Li3Ag3Sb2O8 [R3] | DFT (PBEsol) (remark: doubtful: the cell and its end members may not have kept one structure) | energy of mixing from Ag3SbO4 and Li3SbO4 in the P-43n structure: 25.67 meV/atom